Computed values

| crystal | symmetry | case | functional | length of the most stretched Si–C bond at 10% biaxial strain [Å] | length of the most stretched Si–C bond at 12% biaxial strain [Å] | length of the most stretched Si–C bond at 14% biaxial strain [Å] | length of the most stretched Si–C bond at 16% biaxial strain [Å] | length of the most stretched Si–C bond at 18% biaxial strain [Å] | length of the most stretched Si–C bond at 20% biaxial strain [Å] |
|---|---|---|---|---|---|---|---|---|---|
| SiC | F-43m | in biaxial tension in (110), equal strains in the plane, free along its normal | r2SCAN | 2.075 | 2.120 | 2.168 | 2.219 | 2.274 | 2.332 |